Computed values

PBEsol ΔSCF on r²SCAN+rVV10 geometries predicts that an N atom (in C6H16NSi; bonded to 2 C and Si) of reacted SiH3(NiPr2) (split into C6H16NSi (on O) and H (on Si)) on surface of dried amorphous SiO2, with exposed Si atoms under strain and 1.4 free OH per square nanometre (θ = 0.69 nm⁻²) (remark: not checked against measurements; one small patch, and a learned potential made the glass; the surface is metastable, as it has a lower form; other products may be lower) has a shift in N 1s binding energy from that of N bonded to 2 C and Si in SiH3(NiPr2) vapor of -0.13 eV.
HSE06 ΔSCF on r²SCAN geometries predicts that a hydrogen–boron defect pair (H_i–B_Si) in β-silicon nitride (charge 0, atom: N with 1 H at 1.01 Å and 2 Si at 1.71 Å, 1.0 Å from the defect) (remark: such values missed their lab check) has a N 1s XPS chemical shift vs. the equivalent site in the defect-free crystal of -0.03 eV and a N 1s XPS chemical shift vs. the mean of all nitrogen sites in the defect-free crystal of -0.33 eV.